a shorted capacitor of polar (Pca21) Hf0.5Zr0.5O2 (111) between Ru(0001) electrodes, 6 cation planes thick, ordered alloy, hcp Ru strained to fit the film, abrupt single-domain model, polarization counted from cubic fluorite, with 1/2 O added and 1/2 H added for each outermost cation at its top interface, polarized away from the top interface | LDA on r2SCAN+rVV10 geometries (remark: not checked against measurements) | out-of-plane electric field E_film (negative if opposed to the polarization P) -1.4 MV/cm
gas-phase reaction AlMe2I → AlMeI + Me | PBE0-D3(BJ) (remark: not checked against measurements) | BDE at 298 K 326.2 kJ/mol | reaction entropy ΔSr (298 K, 1 bar) 149 J/(mol K)
fluorite CaF₂, interstitial hydrogen (Hᵢ) diffusion, path: the lowest for long-range travel, charge -1 | r²SCAN (remark: a rival form or path lies close; not checked against measurements) | lowest eigenvalue of the saddle-point elastic dipole tensor relative to the orientation-averaged ground state (positive for lattice expansion) 0.7 eV | intermediate principal value of the saddle-point elastic dipole tensor relative to the orientation-averaged ground state (positive = expansive) 2.9 eV | highest principal value of the activation elastic dipole tensor (saddle point minus orientation-averaged ground state, positive for expansion) 3.8 eV
bare rutile SnO2(110), ordered monolayer of the thiol C4H10S (R-SH → RS* + H*, R = butyl, H* on a surface anion), coverage 2.33 molecules nm⁻², 1 per surface cell | rev-vdW-DF2 (remark: sensitive to the slab's thickness) | tail gauche bond count 0 per cell | mean number of surface anchoring bonds 1 per molecule | adsorbate–surface S–Sn bond length 2.49 Å
alpha-quartz SiO2 in P3221, Ge on Si's site next to interstitial O, charge +2, spin 1, about C1 symmetry, nucleus: O with 1 O at 1.22 Å and 1 Si at 1.93 Å, 1.22 Å from the atom with the most spin | HSE | ¹⁷O hyperfine coupling (Axx + Ayy + Azz)/3 -41.9 MHz | uniaxial hyperfine constant b of the oxygen-17 nucleus (A∥ = a + 2b) 33.9 MHz | CQ(¹⁷O) -9.93 MHz | quadrupolar asymmetry parameter ηQ 0.23 | integrated spin magnetization in the atom's Voronoi volume 0.720 electrons | PAW-sphere s spin population of the atom 0.013 electrons
clean Si(111)-2×2 with adatoms, reaction NH3(g) → NH2* + H* (dissociative adsorption; NH2 goes to the Si adatom and H to the Si rest atom) at an adatom and the nearest rest atom (bare Si and bare Si), calculated in a cell of 1.54 square nanometers | r2SCAN+rVV10 | saddle-point distance R(N···Si) of the bond formed in the reaction 1.87 Å | saddle-point distance R(H···Si) of the bond formed in the reaction 1.83 Å | TS bond length of the scissile N-H bond 1.37 Å | saddle-point imaginary-mode frequency (lower bound) 1250 cm^-1
substitutional Ge on the N site (Ge_N) in freestanding monolayer h-BN | rev-vdW-DF2 (remark: depends on the cell's size; a lower bound, as the guest's own compounds aren't counted; not checked against measurements) | ΔEf, neutral charge state, B-rich, Ge supplied by diamond-cubic Ge 5.06 eV | ΔEf, neutral charge state, N-rich, Ge supplied by diamond-cubic Ge 7.61 eV
cleavage of the Rh(CO)₃–SiH₃ bond in gas-phase Rh(SiH₃)(CO)₃ | ωB97M-V//ωB97X-D3(BJ) (remark: not checked against measurements) | bond strength (BDE, 0 K) 2.91 eV
rock salt GaN with Zn on 4.17% of the cation sites and Hf on 4.17% of the cation sites, stress-free, one quasi-random Ga44Zn2Hf2N48 cell | HSE06 on r2SCAN+rVV10 geometries (remark: not checked against measurements) | VBO vs. wurtzite phase, anion-site alignment 0.20 eV | CBO with respect to the wurtzite phase (anion-aligned, positive if higher than in wurtzite) -1.07 eV
loss of one Cl atom from adsorbed SiCl₂ to the surface, forming SiCl* and Cl*, on Si-terminated Mo₃Si(110) | r2SCAN+rVV10//rev-vdW-DF2 (remark: not checked against measurements) | reaction energy at infinite separation of the adsorbed species -0.02 eV
gaseous FeF3 | ωB97M-V//PBE0-D3(BJ) | multiplicity (2S + 1) of the ground state 6
Y- and Ta-codoped o-ZrO₂ (Pca2₁), Y at 12.5% and Ta at 12.5% of the cation sublattice, no applied stress, one SQS realization with cell contents Zr₂₄Y₄Ta₄O₆₄ | r2SCAN+rVV10 | volume per cation site 34.14 Å³ | average polar anion displacement relative to the fluorite structure 0.283 Å
Al3 Ru2 in No. 139, one N atom captured by the Al monovacancy, energetically most favorable Al site | r2SCAN+rVV10 on rescaled r2SCAN geometries (remark: not checked against measurements) | log10 of the vacancy-to-host-atom ratio at which half of the nitrogen is trapped at 100 °C -10.4 | log10 of the vacancy-to-host-atom ratio at which half of the nitrogen is trapped at 400 °C -6.1 | log10 of the vacancy-to-host-atom ratio at which half of the nitrogen is trapped at 800 °C -4.0
Ir_5 on clean TiN(100), minimum-energy configuration found, non-reacted with the surface | r2SCAN+rVV10 (remark: this method missed its lab check; a larger cell may hold a lower, longer shape) | binding energy per atom relative to isolated adatoms (positive = bound) 1.14 eV | energy to remove one atom from the cluster as an isolated adatom 1.37 eV | energy per metal atom referenced to the bulk phase of the metal 1.77 eV | per-atom atomisation energy of the adsorbed cluster into gas-phase atoms, leaving the clean slab 5.81 eV | E_3 + E_2 − EN (adsorbed clusters, N the total number of atoms) 2.29 eV
gas-phase reaction Ti(NEt2)4 + NH3 → Ti(NH2)(NEt2)3 + HNEt2 | PBE0-D3(BJ) (remark: not checked against measurements) | molar enthalpy of reaction, Δ_rH_m, at 298 K 0.1 kJ/mol | reaction entropy ΔSr (298 K, 1 bar) 51 J/(mol K)
reaction Rh(acac)* + H* → Rh* + Hacac* on Si-terminated MnP-type RhSi(011) (axes b < a < c), Hacac: acetylacetone (enol), acac: acetylacetonate | RPBE//rev-vdW-DF2 (remark: this method puts whole depositions too far uphill) | reaction energy at infinite separation of the adsorbed species 1.14 eV
molybdenite (MoS₂) in No. 194, Hᵢ–N(S) complex, 2H polytype, at the measured lattice, charge 0, C3v symmetry, local vibrational mode: the 2nd highest of 5, a bend or wag of H across its bond to N, 2-fold degenerate | r²SCAN | harmonic vibrational frequency 886 cm^-1 | harmonic frequency with the defect's H replaced by D 683 cm^-1 | harmonic frequency ω with nitrogen-15 substituted for the defect's nitrogen-14 atom 882 cm^-1
F-loss channel forming RhF(OH)⁻ in DEA to gaseous RhF₂(OH) | B2GP-PLYP-D3(BJ)//ωB97X-D3(BJ) (remark: not checked against measurements) | thermochemical threshold at 0 K 0.66 eV
gas-phase dissociative electron attachment e⁻ + AlH(vinyl) → Al(vinyl)⁻ + H | B2GP-PLYP-D3(BJ)//ωB97X-D3(BJ) (remark: not checked against measurements) | thermochemical threshold at 0 K 1.87 eV
the gas-phase dissociative electron attachment e⁻ + NEt3 → CH3CH2N(CH2)CH2CH3 + CH3⁻, parent molecule: triethylamine | ωB97M-V//ωB97X-D3(BJ) (remark: not checked against measurements) | thermochemical threshold at 0 K 3.30 eV
the reaction SiClI2* → SiClI* + I* on Si-terminated C54-TiSi2(111) | harmonic transition-state theory on r2SCAN+rVV10//rev-vdW-DF2 (remark: the same calculation in rev-vdW-DF2 missed its lab check on barriers) | log10(kf/s⁻¹) at 200 °C 11.5 | log10(kf/s⁻¹) at 300 °C 11.6 | log10(kf/s⁻¹) at 400 °C 11.8 | log10 of the backward rate constant in site⁻¹ s⁻¹ at 300 °C and unit coverages 9.7
the aqueous cleavage of the Si-C bond of SiF3-CH2SiH3 (a cluster model of SiC or SiCO) by OH⁻, 3 further explicit waters, etchant at 1 mol/L, associative path | DLPNO-CCSD(T)/CBS//B3LYP-D4 plus ωB97M-V/SMD solvation (remark: this method missed its lab check) | G_rel of the reactant complex (RC) at 25 °C, with the infinitely separated reactants set to zero 32.2 kJ/mol | G_rel of the intermediate (adduct, 25 °C, separated reactants as reference) -52.6 kJ/mol | Gibbs energy of the second transition state relative to the separated reactants (Si-O forms, Si-C breaks and H transfer, 25 °C) 93.0 kJ/mol | product-complex free energy at 25 °C, referenced to the free reactants -145.8 kJ/mol
amorphous In-Ga-Zn-O (In:Ga:Zn = 5:1:6), O atom (bonded to 3 In and 1 Zn at 2.06 to 2.32 Å), defect-free, melt-quenched sample 4 | r²SCAN (remark: such values missed their lab check; a learned potential made the glass) | electric quadrupole coupling constant C_Q of the O-17 nucleus -3.12 MHz | ηQ 0.83
gaseous Si(CF3), name: (trifluoromethyl)silicon | ωB97M-V//ωB97X-D3(BJ) | silicon 3p content of the orbital vacated by vertical electron removal 91 % | proportion of the orbital vacated on vertical ionisation lying outside the occupied shells of the free atoms 4 % | root-mean-square orbital radius r_rms of the electron removed by vertical ionization 1.6 Å
bare Mo(110), ordered monolayer of the amine C18H39N (R-NH2 → RNH2*, R = octadecyl), 3.58 molecules per nm², 1 per cell | optB88-vdW on rev-vdW-DF2 geometries (remark: not checked against measurements) | SAM formation energy per molecule vs the unfunctionalized surface and gas-phase precursor (negative if exothermic) -3.26 eV
Ru (0001), bare, tetraisopropoxohafnium adsorbed on a full inhibitor layer of butanethiol (bound by BuSH → C4H9S* + ½ H2; 5.7 per nm²), less one molecule per cell,, cell footprint 1.57 nm² | transition-state theory on rev-vdW-DF2//r2SCAN+rVV10 (remark: not checked against measurements; with estimated vibrations) | activation energy for molecular desorption from the Arrhenius equation at 250 °C 0.74 eV | log10 of the molecular desorption rate constant in s⁻¹ at 150 °C 11.1 | log10 of the molecular desorption rate constant in s⁻¹ at 250 °C 12.8
B1 MgO, P(O), charge +2, spin 1/2, about C2 symmetry, nucleus: P with 1 O at 1.74 Å and 4 Mg at 2.24 to 2.41 Å, part of the defect and with the most spin | HSE (remark: this charge is never the stable one; the isotropic part lacks core polarization) | ³¹P A-tensor principal component of least magnitude -181 MHz | ³¹P principal hyperfine coupling constant (intermediate in magnitude) -186 MHz | ³¹P principal hyperfine coupling constant (largest in magnitude) 610 MHz
Cl on S's site near the interface of amorphous HfO2 on monolayer MoS2, at a depth of 1.3 Å in single-layer MoS₂ from interface 1 | r2SCAN+rVV10 (remark: one site in one model; a metastable level in HSE06; includes a wider rearrangement of the stack; the same calculation in HSE06 missed its lab check) | 0/-1 transition energy above the valence-band top of single-layer MoS₂ 1.54 eV
low-density amorphous InGaZnO₄ (5.53 g/cm³), Ga atom (bonded to 5 O; 3.52 Å from the defect) at an O vacancy holding two H (charge +2; as one H on metal and a hydroxyl; the missing O was bonded to 1 In and 2 Ga; nearest metals Ga at 1.7 Å, In at 2.2 Å, Ga at 2.5 Å, Zn at 3.0 Å and Ga at 3.5 Å) | HSE06 on r2SCAN geometries (remark: such values missed their lab check; a learned potential made the glass) | ⁷¹Ga quadrupolar coupling constant C_Q -26.1 MHz
P substituting for one Al atom in the outermost atomic layer of Al-terminated RuAl(100) | rev-vdW-DF2 (remark: this method missed its lab check on pure metals) | substitution energy of P for Al (P referenced to gas-phase PH₃ minus 3/2 H₂, Al to solid Al) -0.34 eV | seg. energy (ref. like site at depth 5.8 Å, negative favors this site) 0.09 eV
reaction C2* → 2 C* on Si-terminated tetragonal MoSi2(112) | r2SCAN+rVV10//rev-vdW-DF2 (remark: not checked against measurements; the surface itself rearranges) | reaction energy at infinite separation of the adsorbed species 0.55 eV
Ge–Si bond oxidation in GeH(OH)₂-SiH₃ (SiGe cluster model) by aqueous H₂O₂, 3 additional explicit water molecules, 1 M etchant, stepwise oxidation | LC-ωPBE-D3(BJ)/SMD//B3LYP-D4 (remark: this method missed its lab check; the change with temperature is unreliable; ωB97M-V's barriers for Ge and SiGe are far above those from measured etch rates) | lg(k/s⁻¹) per bond from Eyring theory at 80 °C and c(etchant) = 1 mol/L -6.1